Computed values

Crystal & System & Theory & Remark & Intrinsic activation barrier (referenced to the adsorbed reactants) [eV] & Relative TS energy (separated reactants = 0) [eV] & Reverse barrier height measured from the adsorbed product state [eV] & ΔE$_{overall}$ (maximum of later-state minus earlier-state energy, incl. desorption) [eV] \\
\hline
amorphous SiO$_2$ surface bearing 4.1 OH per square nanometer & etch step (*O)SiF3 + CH3F(g) → *OCH3 + SiF4(g) (CH3F breaking the last Si-O back bond; once the site has reacted with 2 HF), Si site, reactant r(Si-F) = 1.56, 1.57, 1.57 Å and r(Si-O) = 1.60 Å, rupture of the 1.60 Å bond, A$_{cell}$ = 1.45 nm² & rev-vdW-DF2//r2SCAN+rVV10 & r2SCAN+rVV10 missed its lab check on barriers; one patch of a glass that a learned potential made; one site of one small amorphous model; the surface is metastable, as it has a lower form & 2.08 & 1.75 & 1.94 & 2.08 \\